crystal & symmetry & theory & remark & mixing enthalpy with respect to F-43m ZnS and F-43m MgS [meV/atom] \\
\hline
ordered Mg0.75Zn0.25S & P-43m & HSE06 & doubtful: it includes the strain energy of another functional's geometry & 7.103 \\